DFT results

Formula & Symmetry & Functional & Remark & Total magnetic moment per atom [μB/atom] \\
\hline
B1 Nb1 Pd1 & Cmcm, no. 63 & r2SCAN+rVV10 & - & 0.00 \\
ordered Al$_2$GeTe$_{0.9375}$S$_{0.0625}$ & P$\bar{4}$, no. 81 & HSEsol & - & 0.00 \\
MgZn4S5 & Cmc21 & DFT-r2SCAN & - & 0.00 \\
Cu4 Gd1 Si4 Zr1 & P4/mmm, no. 123 & DFT-r2SCAN & the magnetic order is undecided & 0.00 \\
Na2Zn2Mo2O9 & P-3c1 & DFT-HSE06 & - & 0.00 \\
Sn3WO6 & R-3 & DFT-HSE06 & - & 0.00 \\
Cu1 Te1 Y2 & Cmcm, no. 63 & DFT-r2SCAN & - & 0.00 \\
Se1 Te1 W1 & C2/m, no. 12 & r2SCAN+D4 & - & 0.00 \\